Computed values

At the rev-vdW-DF2 level, CdSnSe2 (C2/m) shows a density of states within about 0.4 eV of the Fermi level of 0.184 states/eV per atom. At the DFT-LDA level, BaTaNbO6 (Cm) shows a volume of 15.0 Å³/atom. According to GGA-PBEsol, TiTaGaC (P-3m1) has an energy of formation of -0.73 eV/atom. At the r2SCAN+D3(BJ)-ATM level, Zn2TaN3 (Cmc2_1) shows a static permittivity of 12.0. At the GGA-PBEsol level, InGa3PSb3 (P3m1) (-1% uniaxial strain along [1-100]) shows a density of states within about 0.2 eV of the Fermi level of 0.085 states/eV per atom, an energy relative to the unstrained cell of 0.586 meV/atom and a uniaxial stress, positive in tension of -0.699 GPa. At the BEEF-vdW level, Tl2O6BrCl (R3m) shows a volume of 20.6 Å³/atom. According to HISS, magnesium sulfide (P4_2/mnm) has a calculated band gap of 5.02 eV. At the vdW-DF level, LiAl2TaO6 (Pnnm) (remark: doubtful: it includes the strain energy of another functional's geometry) shows an energy of formation of -2.91 eV/atom.